Computed values

| Crystal | System | Method | Remark | Electronic contribution to the permittivity along a | bb component of the electronic dielectric tensor | ε_∞ along c |
|---|---|---|---|---|---|---|
| TiO2 (anatase) | (112) film, -0.5% epitaxial strain, C2/c phase, ideal anatase axes, a ≤ b | DFT-PBEsol | the same calculation in PBEsol on the r2SCAN+rVV10 structure missed its lab check | 6.86 | 6.86 | 6.27 |
| (In, Sb) co-doped anatase TiO2 (1 In_Ti + 1 Sb_Ti in 8 f.u.) | space group P1, fully optimized lattice, most stable atomic arrangement found, axes referred to ideal anatase with a ≤ b | DFT-PBEsol | the same calculation in PBEsol on the r2SCAN+rVV10 structure missed its lab check | 5.94 | 5.82 | 5.59 |
| perovskite SrTiO3:Y,Al (4 Y_Sr + 4 Al_Ti per 8 f.u.) | stress-free P1 structure, one SQS configuration, axes of the pseudocubic cell with a ≤ b ≤ c | DFT (LDA) | the same calculation in PBEsol on the r2SCAN+rVV10 structure missed its lab check | 5.13 | 5.15 | 5.06 |
| perovskite SrTiO3 with 1 Bi for Sr and 1 Li for Sr in 4 formula units | lowest arrangement found, stress-free, space group Pm, pseudocubic axes a ≤ b ≤ c | DFT-PBEsol | the same calculation in PBEsol on the r2SCAN+rVV10 structure missed its lab check | 6.20 | 6.20 | 5.81 |
| Ca-substituted perovskite BaTiO3 (4 Ca on Ba sites per 8 formula units) | one SQS supercell at zero stress, Pmm2 symmetry, a_pc ≤ b_pc ≤ c_pc | DFT (LDA) | the same calculation in PBEsol on the r2SCAN+rVV10 structure missed its lab check | 6.20 | 6.20 | 5.54 |
| perovskite-type CaTiO3 | (111) film at +2% biaxial strain, space group Pc, pseudocubic axes a ≤ b ≤ c | DFT (LDA) | the same calculation in PBEsol on the r2SCAN+rVV10 structure missed its lab check | 6.32 | 6.32 | 6.22 |
| oxygen-deficient Mg-doped rutile TiO2 (1 Ti-site Mg and 1 O vacancy in 8 f.u.) | lowest-energy configuration found, (101) film coherently strained to MoO2, space group P1, ideal rutile axes | PBEsol on r2SCAN+rVV10 geometries | this method missed its lab check; for one orientation of the dopants | 5.59 | 5.70 | 6.66 |
| rutile TiO2 with 2 La for Ti and 1 O vacancy in 12 formula units | lowest arrangement found, stress-free, space group P1, the ideal rutile cell's axes a ≤ b | PBEsol on r2SCAN+rVV10 geometries | this method missed its lab check; the rutile cell is probably only metastable; the rutile cell is partly reconstructed; the rutile cell can't hold a distortion that may lower it | 5.88 | 6.17 | 6.43 |
| (001)-oriented anatase TiO2/HfO2 superlattice | 1 and 1 cation planes in turn, stress-free, space group C2, the ideal anatase cell's axes a ≤ b | DFT (LDA) | the same calculation in PBEsol on the r2SCAN+rVV10 structure missed its lab check | 5.39 | 5.39 | 4.93 |
| perovskite SrHfO3 with 1 Ga for Hf and 1 interstitial H in 8 formula units | lowest arrangement found, stress-free, space group P1, pseudocubic axes a ≤ b ≤ c | DFT (LDA) | the same calculation in PBEsol on the r2SCAN+rVV10 structure missed its lab check | 4.43 | 4.41 | 4.37 |
| rutile TiO2 with 1 Ga for Ti and 1 V for Ti in 8 formula units | lowest arrangement found, stress-free, space group P1, the ideal rutile cell's axes a ≤ b | DFT (LDA) | the same calculation in PBEsol on the r2SCAN+rVV10 structure missed its lab check | 6.80 | 6.92 | 8.00 |
| perovskite SmScO3 | stress-free, space group Pnma, pseudocubic axes a ≤ b ≤ c | DFT (LDA) | the same calculation in PBEsol on the r2SCAN+rVV10 structure missed its lab check | 4.74 | 5.00 | 5.00 |
| Ba-substituted perovskite SrTiO3 (1 Ba on Sr sites per 4 formula units) | (001) film at +3% biaxial strain, space group Pmm2, pseudocubic axes a ≤ b | PBEsol on r2SCAN+rVV10 geometries | this method missed its lab check; for one orientation of the dopants; its symmetry isn't settled | 5.43 | 5.43 | 5.99 |
| rutile TiO2 with 1 Al for Ti and 1 Ta for Ti in 8 formula units | lowest arrangement found, (110) film clamped to the lattice of MoO2, space group Cm, the ideal rutile cell's axes a ≤ b | DFT (LDA) | the same calculation in PBEsol on the r2SCAN+rVV10 structure missed its lab check; for one orientation of the dopants | 6.05 | 6.05 | 7.31 |
| rock-salt MgO with 1 Ca for Mg in 16 formula units | stress-free, space group Im-3m, pseudocubic axes a ≤ b ≤ c | PBEsol on r2SCAN+rVV10 geometries | this method missed its lab check | 3.24 | 3.24 | 3.24 |
| rutile-phase TiO2 doped substitutionally with 1 Sc in place of Ti and interstitially with 1 H per 16 formula units | stress-free P1 cell, most stable atomic arrangement found, axes from the ideal rutile unit cell (a ≤ b) | PBEsol on r2SCAN+rVV10 geometries | this method missed its lab check; the rutile cell can't hold a distortion that may lower it | 6.91 | 6.96 | 8.21 |
| anatase TiO2 with 1 Ti replaced by Sn in a supercell of 16 formula units | fully optimized at 0 GPa, space group P-4m2, anatase prototype axes, a ≤ b | PBEsol on r2SCAN+rVV10 geometries | this method missed its lab check | 6.61 | 6.61 | 6.11 |
| anatase TiO2 with 4 Ti replaced by Si in a supercell of 8 formula units | one SQS realization, zero-stress geometry, s.g. P2221, axes in the parent anatase setting with a ≤ b | DFT-PBEsol | the same calculation in PBEsol on the r2SCAN+rVV10 structure missed its lab check | 5.01 | 5.01 | 4.94 |
| rocksalt MgO/BeO (110) superlattice | 3 and 1 cation planes in turn, stress-free, space group Pm, pseudocubic axes a ≤ b | DFT (LDA) | the same calculation in PBEsol on the r2SCAN+rVV10 structure missed its lab check | 3.11 | 3.11 | 3.12 |
| Ruddlesden-Popper form of Ca3Zr2O7 | (001) film at 0% biaxial strain, space group Cmc21, the ideal Ruddlesden-Popper cell's axes a ≤ b | DFT-PBEsol | the same calculation in PBEsol on the r2SCAN+rVV10 structure missed its lab check | 4.40 | 4.40 | 4.29 |
| perovskite BaTiO3 | (001) film at -2% biaxial strain, space group P4mm, pseudocubic axes a ≤ b | DFT (LDA) | the same calculation in PBEsol on the r2SCAN+rVV10 structure missed its lab check | 6.46 | 6.46 | 5.65 |
| Zr-substituted perovskite SrTiO3 (1 Zr on Ti sites per 4 formula units) | stress-free, space group P1, pseudocubic axes a ≤ b ≤ c | DFT (LDA) | the same calculation in PBEsol on the r2SCAN+rVV10 structure missed its lab check | 5.75 | 5.74 | 5.59 |
| anatase TiO2:Pb (1 Pb replacing Ti, 1 O vacancy, 8-formula-unit cell) | lowest-energy configuration found, zero stress, space group Cm, ideal anatase axes with a ≤ b | PBEsol on r2SCAN+rVV10 geometries | this method missed its lab check; the anatase cell is partly reconstructed | 6.38 | 5.70 | 5.81 |
| a (111) superlattice of rock-salt MgO and BeO | 2 and 1 cation planes in turn, stress-free, space group P1, pseudocubic axes a ≤ b ≤ c | DFT-PBEsol | the same calculation in PBEsol on the r2SCAN+rVV10 structure missed its lab check; the rock-salt cell is probably only metastable; the rock-salt cell is far from its ideal form; functionals give different space groups | 3.13 | 3.15 | 3.14 |
| tellurium-alloyed rutile TiO2 containing 1 Te in place of Ti per 16 formula units | stress-free, space group Fmm2, the ideal rutile cell's axes a ≤ b | PBEsol on r2SCAN+rVV10 geometries | this method missed its lab check; its symmetry isn't settled | 7.76 | 7.76 | 9.38 |
| rutile-phase TiO2 doped substitutionally with 2 Al in place of Ti and interstitially with 2 Li per 8 formula units | stress-free C2 cell, most stable atomic arrangement found, axes from the ideal rutile unit cell (a ≤ b) | DFT-PBEsol | the same calculation in PBEsol on the r2SCAN+rVV10 structure missed its lab check | 5.21 | 5.27 | 6.33 |
| anatase TiO2:B (2 B replacing Ti, 1 O vacancy, 12-formula-unit cell) | space group P1, fully optimized lattice, most stable atomic arrangement found, axes referred to ideal anatase with a ≤ b | DFT-PBEsol | the same calculation in PBEsol on the r2SCAN+rVV10 structure missed its lab check | 5.72 | 5.63 | 5.34 |
| perovskite SrHfO3:La,N (1 La_Sr + 1 N_O per 8 f.u.) | most stable configuration found, stress-free, Pm symmetry, pseudocubic setting (a ≤ b ≤ c) | PBEsol on r2SCAN+rVV10 geometries | this method missed its lab check | 4.64 | 4.63 | 4.71 |
| oxygen-deficient La-doped rutile TiO2 (2 Ti-site La and 1 O vacancy in 8 f.u.) | (001) film, -2% biaxial misfit strain, most stable of the configurations tested, P1 phase, ideal rutile frame with a ≤ b | PBEsol on r2SCAN+rVV10 geometries | this method missed its lab check; the rutile cell is partly reconstructed | 4.98 | 5.07 | 5.42 |
| perovskite CdZrO3 | stress-free, space group R3c, pseudocubic axes a ≤ b ≤ c | DFT-PBEsol | the same calculation in PBEsol on the r2SCAN+rVV10 structure missed its lab check | 5.23 | 5.23 | 5.23 |
| Hf-substituted perovskite SrTiO3 (1 Hf on Ti sites per 4 formula units) | (001) film, -1% epitaxial strain, P4 structure, pseudocubic cell with a ≤ b | PBEsol on r2SCAN+rVV10 geometries | this method missed its lab check; functionals give different space groups; for one orientation of the dopants | 5.68 | 5.68 | 5.48 |
| Ti-site co-substituted BaTiO3 perovskite (1 Sc + 1 Ta, 8-f.u. cell) | zero-stress geometry with Cm symmetry, lowest-energy atomic arrangement found, axes chosen so that a_pc ≤ b_pc ≤ c_pc | PBEsol on r2SCAN+rVV10 geometries | this method missed its lab check | 5.72 | 5.72 | 5.47 |